Q: What does transition-state theory on optB88-vdW//r2SCAN+rVV10 give for the reaction Ru(tmm)(CO)3 → Ru(tmm)(CO)2* + CO (Ru(tmm)(CO)3 = tricarbonyl(trimethylenemethane)ruthenium) at a full inhibitor layer of acetylacetone (enol) (bound by Hacac + NH2* → C5H7O2* + NH3; 3.4 per nm²), less one molecule per cell, on amorphous Si3N4 with surface densities of 4.3 NH2 and 4.3 NH per nm² (in-plane cell area 1.16 nm², pressure of the gas 10 Pa) (remark: not checked against measurements; from a constrained structure, not a true saddle; its edge-sharing tetrahedra may be unusually reactive; one patch of a glass that a learned potential made; the slab has a lower form; with estimated vibrations)?
A: The log₁₀ of the net reaction rate per surface site (s⁻¹) at 150 °C, side reactions ignored is -12.4, the log₁₀ of the net reaction rate per surface site (s⁻¹) at 250 °C, side reactions ignored is -9.9 and the log₁₀ of the net reaction rate per surface site (s⁻¹) at 350 °C, side reactions ignored is -8.3.

Task: estimate the scalar-relativistic r2SCAN result for an isolated B⁰–Se⁰ atom pair (lowest electronic state located, positive if the negative end points away from Se).
Answer: electric dipole moment μ(r = 0.35 Å) -1.01 D, electric dipole moment μ(r = 0.4 Å) -1.78 D, electric dipole moment μ(r = 0.45 Å) -0.88 D, electric dipole moment μ(r = 0.5 Å) -0.65 D, electric dipole moment μ(r = 0.6 Å) -0.49 D and electric dipole moment μ(r = 0.7 Å) 0.34 D

Q: What does rev-vdW-DF2 give for the band of the antisymmetric deformation of CH3 bonded to C (2 modes per cell) at the reacting site after the step EtSH → SEt* + H* (EtSH dissociates at a bond to H) on pristine Ru(0001) (cell covering 1.0 square nanometres) (remark: such values missed their lab check in r2SCAN+rVV10; the product may have lower forms)?
A: The intensity-weighted band centre (harmonic) is 1435 1/cm.

Q: What does LAK on r2SCAN geometries give for an O atom (neighbours Ga at 1.83 Å (which has 3 O), Ga at 2.04 Å (5 O), In at 2.17 Å (5 O), Zn at 2.39 Å (5 O); 3.08 Å from the defect) at an O vacancy (charge +1; the missing O was bonded to 2 Ga and 1 Zn; nearest metals Ga at 1.7 Å, Ga at 1.8 Å, Zn at 2.6 Å, Zn at 3.2 Å and Ga at 3.3 Å) in amorphous phase of In-Ga-Zn-O with 1:3:6 cation stoichiometry (remark: a learned potential made the glass; this form is never the stable one in HSE06)?
A: The spin-up minus spin-down s-electron count in the atomic PAW sphere is 0.003 electrons and the spin-up minus spin-down p occupancy of the atom's PAW sphere is 0.066 electrons.

Task: estimate the DFT-HSE06 result for H interstitial in amorphous Ga-Zn-O (Ga:Zn = 5:1) (per-site values, averaged) (remark: a learned potential made the glass; not checked against measurements; some of its traps are shallow in r2SCAN, and may ionise in a larger cell).
Answer: energy change from the hydride to a hydroxyl with two neighboring trapped electrons at charge -1 -0.11 eV

Task: estimate the scalar-relativistic Hartree-Fock result for an isolated Zr⁰–Ba⁰ atom pair (lowest electronic state found, relative to the separated-atom limit) (remark: not checked against measurements).
Answer: interatomic potential at 0.35 Å 8527.2 eV, interatomic potential at 0.4 Å 5864.7 eV, interatomic potential at 0.45 Å 4220.4 eV, interatomic potential at 0.5 Å 3140.0 eV, interatomic potential at 0.6 Å 1810.9 eV and interatomic potential at 0.7 Å 1061.3 eV

Q: What does LAK ΔSCF on r2SCAN geometries give for a hydroxyl's O at interstitial H (charge +1) in amorphous phase of In-Ga-Zn-O with 4:2:3 cation stoichiometry (remark: a learned potential made the glass; without the cell's charged background, about 0.2 eV higher per unit of positive charge; some sites aren't minima in HSE06; some sites include a lasting rearrangement of the glass)?
A: The mean shift in O 1s core-electron binding energy (ΔCEBE) across 23 sites, measured from the oxygen average in the defect-free film is 1.51 eV, the O 1s chemical shift with respect to the average O 1s binding energy in the defect-free film, lowest of 23 sites is 0.76 eV, the O 1s core-level shift (CLS) from the mean O 1s BE of the defect-free film, maximum across 23 sites is 2.13 eV, the chemical shift of the O 1s binding energy with respect to its average in the defect-free film, averaged over the 6 O atoms bound to 2 In and 1 Zn is 1.43 eV, the avg. ΔBE(O 1s) (3 sites bonded to 3 In, vs. mean O BE of the defect-free film) is 1.66 eV and the chemical shift of the O 1s binding energy with respect to its average in the defect-free film, averaged over the 6 O atoms bound to 1 In and 2 Zn is 1.72 eV.

Q: What does PBE0-D3(BJ)//ωB97X-D3(BJ) give for the gas-phase dissociative electron attachment e⁻ + VOF → VO⁻ + F (remark: not checked against measurements)?
A: The minimum energy thermochemically required for the reaction at 0 K is 4.54 eV.

Q: What does LAK on r2SCAN geometries give for an O atom (bonded to 1 In, 1 Ga and 1 Zn at 1.82 to 2.20 Å) in amorphous phase of In-Ga-Zn-O with 2:2:1 cation stoichiometry (quenched sample no. 1, free of defects) (remark: such values missed their lab check; a learned potential made the glass)?
A: The ¹⁷O C_Q is -3.36 MHz.

Task: estimate the a collision-limit estimate on PBE0-D3(BJ) result for the gas-phase reaction MoCl4(NCMe)2 → MoCl3(NCMe)2 + Cl (NCMe: acetonitrile) (remark: not checked against measurements; a ground state's spin is unsure).
Answer: log10 of an upper bound on the high-pressure rate constant in s⁻¹ at 200 °C -14.0, log10 of an upper bound on the high-pressure rate constant in s⁻¹ at 300 °C -8.6 and log10 of an upper bound on the high-pressure rate constant in s⁻¹ at 400 °C -4.9

Q: What does r2SCAN molecular dynamics give for the recoil ejection of SiBr from the surface of H/Si(111) (initially one H atop each surface Si) with 5.2 × 10¹⁴ cm⁻² of the H replaced by Br (SiBr with 3 Si-Si bonds to the surface given a translational kick straight out along the normal, its Si starting 2.23 Å under the highest atom, in a 1.15 nm² cell at 0 K) (remark: not checked against measurements)?
A: The outward kinetic energy of escaped silicon (estimated, 16.42 eV recoil) is 0.19 eV, the outward E_kin of SiBr after escape (estimate for 17.34 eV recoil) is 7.28 eV and the outward E_kin of SiBr after escape (estimate for 21.59 eV recoil) is 13.08 eV.

Task: estimate the r2SCAN + T-matrix and Boltzmann transport result for F substituting for As (F_As) in zincblende GaAs (F-43m) (charge q = 0, off-site relaxation of F, quasi-interstitial beside the vacant site) (remark: this method missed its lab check).
Answer: κ_lat(300 K) at a defect concentration of 1×10¹⁷ cm⁻³ 42.5 W m-1 K-1, k_L (300 K, defect conc. 1e18 cm⁻³) 41.8 W m-1 K-1, lattice thermal conductivity (LTC) with 1 × 10^19 defects/cm^3 at room temperature 36.3 W m-1 K-1, lattice thermal conductivity at room temperature for a defect concentration of 1 × 10²⁰ cm⁻³ 19.6 W m-1 K-1 and lattice thermal conductivity (LTC) with 1 × 10^21 defects/cm^3 at room temperature 7.08 W m-1 K-1

Task: estimate the r2SCAN+rVV10//rev-vdW-DF2 result for the (100) surface of RhAl (Pm-3m) (outer planes as cut: Al/Rh/Al/Rh at depths of 0.0/1.5/3.0/4.5 Å) (remark: not checked against measurements).
Answer: surface energy per unit area (at mid-range chemical potentials) 3.08 J m-2

Q: What does r2SCAN+rVV10 give for Al/Ge co-doped o-HfO2 (nonpolar Pbcn, 12.5 cation% Al, 6.25 cation% Ge, 3.12% of O sites vacant for charge compensation) (fully relaxed, single Hf26Al4Ge2O62 SQS)?
A: The Bader charge of Al (average) is 2.59 e, the Bader charge of Hf (average) is 2.73 e, the Bader charge of Ge (average) is 2.50 e and the Bader charge of O (average) is -1.39 e.

Task: estimate the ωB97M-V//ωB97X-D3(BJ) result for the gas-phase dissociation HfCpH2⁺ → HfH2 + Cp⁺ (remark: not checked against measurements; spin-contaminated).
Answer: reaction energy for dissociation at 0 K 6.75 eV

Task: estimate the DFT-HSE06 result for B2 TlMg (relaxed using the r2SCAN functional).
Answer: ballistic conductance per unit area across the (001) plane 0.803 ×10¹⁵ S/m², ballistic conductance per unit area across the (110) plane 0.884 ×10¹⁵ S/m² and ballistic conductance per unit area across the (111) plane 0.927 ×10¹⁵ S/m²

Q: What does rev-vdW-DF2 give for atomic P on the Ni-terminated δ-Ni2Si(100) surface (axes b < a < c, 1.9 P atoms/nm², most stable site)?
A: The wavenumber ν̃ of the lowest of three localised phosphorus vibrations in a static lattice is 143 1/cm, the ν_mid(P) (middle of 3 modes, fixed host) is 218 1/cm and the wavenumber ν̃ of the highest of three localised phosphorus vibrations in a static lattice is 321 1/cm.

Q: What does HISS give for N on O's site in amorphous InGaZnO4 (at an O site originally bonded to In at 2.05 Å, In at 2.06 Å, In at 2.12 Å, Fermi level at the conduction band minimum, against ½N2 and ½O2) (remark: a learned potential made the glass; not checked against measurements, and a related check on crystals missed; one site in one model)?
A: The formation energy of the defect in the -1 charge state is 3.91 eV.

Task: estimate the DFT-HSE06 result for near-interface oxygen vacancy in a-Al2O3/a-InGaZnO4 (2.4 Å from interface 1 in a-InGaZnO4, coordinated by 2 Ga and 1 Zn) (remark: one site in one model; a metastable level; the glass itself may hold the carrier; this method missed its lab check).
Answer: Fermi level above the amorphous InGaZnO4 VBM at which charge states +1 and 0 have equal formation energy 2.35 eV, trap level (+1/0) below E_C of a-InGaZnO4 0.27 eV, Fermi level above the amorphous Al2O3 VBM at which charge states +1 and 0 have equal formation energy 1.94 eV and trap level (+1/0) below E_C of a-Al2O3 3.50 eV

Q: What does DFT-r2SCAN give for a free-standing 0.47 nm diameter [111] nanowire of Mo (Im-3m) (3-atom repeat unit, axial transport at 300 K) (remark: not checked against measurements; the relaxation wasn't fully converged; magnetic here, unlike the bulk, perhaps spuriously; its moments are unsure; functionals differ widely on its moments; another spin state competes)?
A: The ballistic Landauer conductance is 3.56 G₀, the ballistic electrical conductance divided by cross-section area is 1.60 ×10¹⁵ S/m², the area-normalized ballistic conductance relative to bulk is 1.33, the (σ/τ)/(σ/τ)_bulk at equal constant τ is 1.08 and the percentage of ballistic conductance carried by majority-spin electrons is 70 %.

Task: estimate the HSE06 band edges on the r2SCAN+rVV10 line-up result for a short-circuited capacitor of tetragonal P4mm PbTiO3(001) with Ir-terminated IrAl(001) electrodes (16 cation planes thick, ending in TiO2 below and PbO above, CsCl-type IrAl strained to fit the film, abrupt single-domain model, polarized away from the top interface) (remark: this method missed its lab check; the electrode is strained by up to 8.3%; carriers spilled into the film in r2SCAN+rVV10, so barriers and fields reflect a pinned band edge, not the interface).
Answer: φ_Bn at the interface where P points from the electrode into the film 1.11 eV, electron Schottky barrier height with polarization pointing toward the interface 0.23 eV, p-type SBH (polarization away from the interface) 1.79 eV and hole injection barrier at the electrode to which the polarization points 2.67 eV

Task: estimate the LAK with a full core hole on r2SCAN geometries result for an O atom (neighbours Ga at 1.85 Å (which has 5 O), Zn at 1.92 Å (4 O), Zn at 1.94 Å (4 O)) in amorphous In-Ga-Zn oxide (In:Ga:Zn = 1:3:2) (defect-free, quenched sample 3, 1 eV broadening, energy scale calibrated to ZnO's measured peak) (remark: not checked against measurements; a learned potential made the glass).
Answer: O K-edge XAS peak cross-section (1st of 3 peaks) 1.23 Mb, O K-edge absorption cross section at the 2nd of 3 peaks 0.47 Mb and absolute height of the 3rd of 3 oxygen K-edge absorption peaks 0.48 Mb

Q: What does PBE0-D3(BJ)//ωB97X-D3(BJ) give for gaseous NbOCl3 (name: trichlorooxoniobium) (remark: not checked against measurements)?
A: The vertical ionization potential is 11.72 eV, the adiabatic ionization energy is 11.43 eV, the VEA is 1.63 eV, the adiabatic electron affinity EA_ad is 2.16 eV and the vertical detachment energy (VDE) of the anion is 2.65 eV.

Task: estimate the scalar-relativistic Hartree-Fock result for an isolated V⁰–Rb⁰ atom pair (lowest electronic state found, relative to the separated-atom limit) (remark: not checked against measurements).
Answer: interatomic potential at 0.6 Å 840.3 eV, interatomic potential at 0.7 Å 515.6 eV, interatomic potential at 0.8 Å 322.9 eV, interatomic potential at 0.9 Å 205.2 eV, interatomic potential at 1 Å 134.1 eV and interatomic potential at 1.1 Å 89.66 eV